Formula	Space group	Theory	Resistivity times mean free path along worst axis [×10⁻¹⁶ Ω m²]
BaSrCa2Au	P4/mmm, no. 123	r2SCAN	32.7
Mg2CuAgAs2	Pm	r2SCAN	621
Mg5Ag2Ga	Pbam, no. 55	r2SCAN	18.3
Sr2MgAl3Ge4	P-4m2, no. 115	r2SCAN	111